DFT results

Calculations on Be3CdSe2Te2 (C2) with PBEsol yield a mean interatomic distance between beryllium and its 4 nearest neighbouring atoms of 2.355 Å and a mean interatomic distance between cadmium and its 4 nearest neighbouring atoms of 2.665 Å.
With HSE06, we obtain for ZnBeTe2 (Cm, monoclinic) a mean interatomic distance between beryllium and its 4 nearest neighbouring atoms of 2.464 Å.